Compound, Case, Theory, Remark, Result
α-quartz silicon dioxide, "carbon–vacancy defect pair (C(O)–V(O)), N↑ − N↓ equivalent to 1 μB at q = -1 and 0 μB at q = -2", r2SCAN meta-GGA, this method missed its lab check, (-/2-) double acceptor level above the valence band 5.45 eV; (-/2-) double acceptor level below the conduction band 1.16 eV
"HfO2(-111) (monoclinic, fluorinated, F coverage 18.3 nm⁻²)", "surface Hf atom (bonded to 3 O and 4 F, and to O of the adsorbate; 2.1 Å below the adsorbate-free surface's top heavy atom) beside intact adsorbed acetone, areal coverage of 0.76 per square nanometer", PBEsol ΔSCF on r2SCAN+rVV10 geometries, "its lab check passed, but had no case like this; the surface is metastable, as it has a lower form; a bond of the surface opens; less sure for a transition metal in a compound", Hf 4f7/2 relative binding energy (substrate line set to zero) 0.93 eV
the gas-phase dissociative ionization e⁻ + Pt(OH)(acac) → Pt(acac) + OH⁺ + 2 e⁻, acac: acetylacetonato, B2GP-PLYP-D3(BJ)//ωB97X-D3(BJ), not checked against measurements, thermochemical threshold at 0 K 16.54 eV
diamond (carbon), "magnesium–silicon defect pair (Mg(C)–Si(C)), charge 0, atom: Si with 6 C at 1.82 to 2.27 Å and 1 Mg at 2.20 Å, part of the defect", r2SCAN ΔSCF, such values missed their lab check; one k-point can split like atoms by about 0.3 eV; the frozen core may make Si's shifts 10 to 20% too large, "Si 2p XPS chemical shift vs. Si on the C site (q = 0) 0.39 eV; initial-state component of the Si 2p XPS chemical shift, referenced to silicon substituting for carbon in the 0 charge state 0.79 eV; final-state contribution to the Si 2p core-level shift relative to Si on the C site in charge state 0 -0.40 eV"
polar Pca2₁ phase of ZrO2 with 3.12 cat.% V and N on 1.56% of anion sites, "zero stress, single Zr31VO63N SQS cell, homogeneous polarization switching with polar and spacer layers interchanged", r2SCAN+rVV10, -, mean anion–cation relative displacement 0.538 Å; Z* of an anion averaged over its travel -1.96 e
free-standing (-111) slab of monoclinic (P21/c) HfO2 with 6 cation layers, "both faces carrying 2 H2O each, La-doped (2 La for Hf, 1 V_O) per 44 Å² cell, dopants in the middle of the film", one-shot HSE06 on r2SCAN+rVV10 orbitals and geometries, not checked against measurements, "E_sol (from h-La2O3, releasing m-HfO2) 1.061 eV per La"
sapphire (aluminum oxide), "rhodium interstitial defect, charge 0, spin 1/2, about C1 symmetry, nucleus: Rh with 5 O at 2.03 to 2.41 Å and 1 Al at 2.16 Å, part of the defect and with the most spin", DD-PBE0 on HSE06 geometries, -, integrated spin magnetization in the atom's Voronoi volume 0.825 electrons
gas-phase proton-transfer reaction Mo(NH2)3Cl + NH3 → Mo(NH2)4 + HCl, -, collision-limit rate theory on PW6B95-D3(BJ)//ωB97X-D3(BJ), "the same calculation in ωB97M-V missed its lab check on rates; no saddle was found, and the real rate may be far lower; needs a change of spin, so may be far slower", "upper-bound log10 k_inf (singlet pathway, T = 100 °C, k_inf in cm3 molecule-1 s-1) -23.2; upper-bound log10 k_inf (singlet pathway, T = 200 °C, k_inf in cm3 molecule-1 s-1) -20.6; upper-bound log10 k_inf (singlet pathway, T = 300 °C, k_inf in cm3 molecule-1 s-1) -18.9; upper-bound log10 k_inf (singlet pathway, T = 400 °C, k_inf in cm3 molecule-1 s-1) -17.7"